Calculated properties

Q: What does r²SCAN give for ordered Ta<sub>1.5</sub>Nb<sub>0.5</sub>W in P4/mmm?
A: The states at the Fermi level is 0.95 per eV per atom.

Task: estimate the r²SCAN result for CsRb<sub>2</sub>K<sub>3</sub>F<sub>6</sub> in C2/m.
Answer: field gradient Vzz (Cs) -5.67 ×10²¹ V/m², field gradient's asymmetry (Cs) 0.48, quadrupole coupling size (Cs) 0.470 MHz, highest NQR line (Cs) 0.098 MHz, field gradient Vzz (Rb) -2.91 ×10²¹ V/m² and field gradient's asymmetry (Rb) 0.29

Q: What does r²SCAN give for BaPt<sub>4</sub>Sn<sub>12</sub> in Im-3?
A: The elastic constant (C11) is 139 GPa, the elastic constant (C12) is 54.9 GPa and the elastic constant (C44) is 9.8 GPa.

Q: What does r²SCAN give for Mg<sub>4</sub>Ni<sub>2</sub>Ga<sub>3</sub> in C2/m?
A: The elastic constant (C44) is 65.1 GPa, the elastic constant (C55) is 23.7 GPa, the elastic constant (C66) is 50.2 GPa, the elastic constant (C15) is -9.4 GPa, the elastic constant (C25) is -9.0 GPa and the elastic constant (C35) is 0.8 GPa.

Q: What does r2SCAN+rVV10 give for KZnSbSe3 in P21/m?
A: The electrons per atom (filled shells, K 3p) is 6.0, the band centre from the valence band top (filled shells, K 3p) is -13.63 eV, the electrons per atom (filled shells, Zn 3d) is 10, the band centre from the valence band top (filled shells, Zn 3d) is -6.48 eV, the electrons per atom (filled shells, Sb 5s) is 1.9 and the band centre from the valence band top (filled shells, Sb 5s) is -7.95 eV.

Q: What does r²SCAN give for SrTiGe<sub>2</sub>O<sub>7</sub> in C2?
A: The volume is 12.8 Å³/atom.

Q: What does r²SCAN give for NiPdGe<sub>2</sub> in Pmc2<sub>1</sub>?
A: The permittivity at 633 nm (ε1) is 1.5 and the permittivity at 633 nm (ε2) is 24.

Q: What does r2SCAN+rVV10 give for SrCaSb in I4/mmm?
A: The electron density of states mass is 1.2 m_e, the effective density of conduction states at 300 K is 3.3e+19 per cm³, the distance to the next conduction band is 0.00 eV, the hole mass is 2.1 m_e, the hole density of states mass is 5.8 m_e and the effective density of valence states at 300 K is 3.5e+20 per cm³.

Task: estimate the r2SCAN+U result for Ti<sub>4</sub>O<sub>5</sub> in I4/m.
Answer: mean Bader charge (Ti) 1.79 e and mean Bader charge (O) -1.43 e

Q: What does r²SCAN give for LaRhAg<sub>2</sub> in I4/mmm?
A: The electrons per atom (filled shells, La 5d) is 2.4, the band centre from the Fermi level (filled shells, La 5d) is -2.50 eV, the electrons per atom (filled shells, La 4f) is 0.3, the band centre from the Fermi level (filled shells, La 4f) is -1.82 eV, the electrons per atom (filled shells, Rh 4d) is 8.5 and the band centre from the Fermi level (filled shells, Rh 4d) is -1.88 eV.

Q: What does r2SCAN+rVV10 give for BaCdSn<sub>2</sub>F<sub>8</sub> in P2/m?
A: The electron effective mass is 0.84 m_e.

Task: estimate the r2SCAN+rVV10 result for K2ReI6 in P21/c.
Answer: energy above hull 0.0 meV/atom, cohesive energy 2.86 eV/atom, density 4.94 g/cm³ and formation energy with spin-orbit coupling -0.776 eV/atom